DFT results

Bi₃SbTe₆ (space group R-3m, No. 166), Fᵢ, an ordered alloy, with the pure elements as reservoirs / r2SCAN+rVV10 with HSE06 band edges (remark: a lower state may be missing; not checked against measurements) / defect formation energy with EF halfway between the VBM and CBM: -2.44 eV / preferred defect charge q with the electron chemical potential at mid-gap: -1 e
zircon-type ZrSiO₄, Pdᵢ, with the pure elements as reservoirs / HSE (remark: a lower state may be missing; a hybrid suits this metal reservoir poorly; not checked against measurements) / defect formation energy with EF halfway between the VBM and CBM: 4.74 eV / preferred defect charge q with the electron chemical potential at mid-gap: 1 e / formation energy (charge +4, Fermi level at VBM): -2.51 eV / formation energy (charge +3, Fermi level at VBM): -1.98 eV / formation energy (charge +2, Fermi level at VBM): -0.78 eV / formation energy (charge +1, Fermi level at VBM): 1.51 eV
Zn₂SnO₄ (space group P4₁22, No. 91), Cd_Zn, on the 4c site with 4 O neighbours at a mean 1.99 Å, with the pure elements as reservoirs / rev-vdW-DF2 with HSE06 band edges (remark: not checked against measurements) / defect formation energy with EF halfway between the VBM and CBM: 0.95 eV / preferred defect charge q with the electron chemical potential at mid-gap: 0.00 e
cubic SrTiO3, K dopant on a Ti site, each chemical potential set to the energy per atom of the pure element / r2SCAN with HSE06 band edges (remark: not converged with the cell's size; not checked against measurements) / defect formation energy with EF halfway between the VBM and CBM: 11.16 eV / preferred defect charge q with the electron chemical potential at mid-gap: -3 e
luzonite Ga₃AlAs₄ (space group P-43m, No. 215), Rh_Ga, an ordered alloy, with the pure elements as reservoirs / HSE (remark: a hybrid suits this metal reservoir poorly; not checked against measurements) / defect formation energy with EF halfway between the VBM and CBM: 1.67 eV / preferred defect charge q with the electron chemical potential at mid-gap: -1 e / formation energy (charge +2, Fermi level at VBM): 1.30 eV / formation energy (charge +1, Fermi level at VBM): 1.34 eV / formation energy (charge 0, Fermi level at VBM): 1.74 eV / formation energy (charge -1, Fermi level at VBM): 2.51 eV
MgZn₇Se₈ (space group F-43m, No. 216), Asᵢ, an ordered alloy, with the pure elements as reservoirs / rev-vdW-DF2 with HSE06 band edges (remark: a lower state may be missing; not checked against measurements) / defect formation energy with EF halfway between the VBM and CBM: 3.14 eV / preferred defect charge q with the electron chemical potential at mid-gap: 1 e
HfZrO4 (space group Cmmm), Be on Hf's site, with the pure elements as reservoirs / rev-vdW-DF2 with HSE06 band edges (remark: not checked against measurements) / defect formation energy with EF halfway between the VBM and CBM: 5.41 eV / preferred defect charge q with the electron chemical potential at mid-gap: -2 e
GaAl3P4 (space group P-43m), interstitial Mo, an ordered alloy, with the pure elements as reservoirs / HSE (remark: a lower state may be missing; a hybrid suits this metal reservoir poorly; not checked against measurements) / defect formation energy with EF halfway between the VBM and CBM: 2.84 eV / preferred defect charge q with the electron chemical potential at mid-gap: 1 e / formation energy (charge +2, Fermi level at VBM): 1.13 eV / formation energy (charge +1, Fermi level at VBM): 1.69 eV / formation energy (charge 0, Fermi level at VBM): 2.84 eV
Si2CN4 (space group Aea2), Rh on Si's site, with the pure elements as reservoirs / HSE (remark: a hybrid suits this metal reservoir poorly; not checked against measurements) / defect formation energy with EF halfway between the VBM and CBM: 5.98 eV / preferred defect charge q with the electron chemical potential at mid-gap: -1 e / formation energy (charge +1, Fermi level at VBM): 6.00 eV / formation energy (charge 0, Fermi level at VBM): 6.85 eV / formation energy (charge -1, Fermi level at VBM): 8.88 eV / formation energy (charge -2, Fermi level at VBM): 12.56 eV
Zn4SeS3 (space group P-43m), P on S's site, an ordered alloy, with the pure elements as reservoirs / r2SCAN with HSE06 band edges (remark: not checked against measurements) / defect formation energy with EF halfway between the VBM and CBM: 1.91 eV / preferred defect charge q with the electron chemical potential at mid-gap: -1 e
BiSbTe₃ (space group P2/m, No. 10), Siᵢ, an ordered alloy, with the pure elements as reservoirs / r2SCAN+rVV10 with HSE06 band edges (remark: an unsure finite-size correction; a lower state may be missing; not checked against measurements) / defect formation energy with EF halfway between the VBM and CBM: 1.62 eV / preferred defect charge q with the electron chemical potential at mid-gap: 4 e
B1 PbS, Mo_Pb, with the pure elements as reservoirs / r2SCAN+rVV10 with HSE06 band edges (remark: not checked against measurements) / defect formation energy with EF halfway between the VBM and CBM: 1.00 eV / preferred defect charge q with the electron chemical potential at mid-gap: 1 e
Aurivillius-phase SrBi₂Ta₂O₉ (space group Cmc2₁, No. 36), Gd_Ta, with the pure elements as reservoirs / rev-vdW-DF2 with HSE06 band edges (remark: not converged with the cell's size; the guest's 4f shell is frozen; not checked against measurements) / defect formation energy with EF halfway between the VBM and CBM: 2.46 eV / preferred defect charge q with the electron chemical potential at mid-gap: -2 e
hafnon (HfSiO₄), Zr_Si, with the pure elements as reservoirs / rev-vdW-DF2 with HSE06 band edges (remark: not converged with the cell's size; not checked against measurements) / defect formation energy with EF halfway between the VBM and CBM: 1.37 eV / preferred defect charge q with the electron chemical potential at mid-gap: 0.00 e
LiNbO3-type LiTaO₃, Sr_Li, with the pure elements as reservoirs / rev-vdW-DF2 with HSE06 band edges (remark: not checked against measurements) / defect formation energy with EF halfway between the VBM and CBM: -1.24 eV / preferred defect charge q with the electron chemical potential at mid-gap: 1 e
monoclinic As₂Se₃, Agᵢ, with the pure elements as reservoirs / rev-vdW-DF2 with HSE06 band edges (remark: a lower state may be missing; not checked against measurements) / defect formation energy with EF halfway between the VBM and CBM: 0.29 eV / preferred defect charge q with the electron chemical potential at mid-gap: 1 e
Ge4SeS3 (space group P-1), Sc on Ge's site, an ordered alloy, on the 2i site with 3 S neighbours at a mean 2.44 Å, with the pure elements as reservoirs / HSE (remark: a hybrid suits this metal reservoir poorly; not checked against measurements) / defect formation energy with EF halfway between the VBM and CBM: -3.01 eV / preferred defect charge q with the electron chemical potential at mid-gap: 1 e / formation energy (charge +1, Fermi level at VBM): -3.83 eV / formation energy (charge 0, Fermi level at VBM): -2.56 eV
InN, Rh_In, with the pure elements as reservoirs / HSE (remark: an unsure finite-size correction; a hybrid suits this metal reservoir poorly; not checked against measurements) / defect formation energy with EF halfway between the VBM and CBM: 1.70 eV / preferred defect charge q with the electron chemical potential at mid-gap: 2 e / formation energy (charge +2, Fermi level at VBM): 1.02 eV
Ge4Se3S (space group P-1), Rh on Ge's site, an ordered alloy, on the 2i site with 1 S + 2 Se neighbours at a mean 2.53 Å, with the pure elements as reservoirs / r2SCAN+rVV10 with HSE06 band edges (remark: a lower state may be missing; not checked against measurements) / defect formation energy with EF halfway between the VBM and CBM: 0.44 eV / preferred defect charge q with the electron chemical potential at mid-gap: 0.00 e
InSb, Ptᵢ, with the pure elements as reservoirs / HSE (remark: an unsure finite-size correction; a lower state may be missing; a hybrid suits this metal reservoir poorly; not checked against measurements) / defect formation energy with EF halfway between the VBM and CBM: 0.71 eV / preferred defect charge q with the electron chemical potential at mid-gap: 0.00 e / formation energy (charge 0, Fermi level at VBM): 0.71 eV
InAl₃As₄ (space group P-43m, No. 215), Liᵢ, an ordered alloy, with the pure elements as reservoirs / rev-vdW-DF2 with HSE06 band edges (remark: a lower state may be missing; not checked against measurements) / defect formation energy with EF halfway between the VBM and CBM: -0.40 eV / preferred defect charge q with the electron chemical potential at mid-gap: 1 e
In4AsP3 (space group P-43m), interstitial Au, an ordered alloy, with the pure elements as reservoirs / rev-vdW-DF2 with HSE06 band edges (remark: a lower state may be missing; not checked against measurements) / defect formation energy with EF halfway between the VBM and CBM: 1.67 eV / preferred defect charge q with the electron chemical potential at mid-gap: 1 e
GaP, Sc_Ga, with the pure elements as reservoirs / HSE (remark: a hybrid suits this metal reservoir poorly; not checked against measurements) / defect formation energy with EF halfway between the VBM and CBM: -0.54 eV / preferred defect charge q with the electron chemical potential at mid-gap: 0.00 e / formation energy (charge 0, Fermi level at VBM): -0.54 eV
hexagonal La₂O₃ (space group P-3m1, No. 164), K_La, with the pure elements as reservoirs / rev-vdW-DF2 with HSE06 band edges (remark: not checked against measurements) / defect formation energy with EF halfway between the VBM and CBM: 4.80 eV / preferred defect charge q with the electron chemical potential at mid-gap: -2 e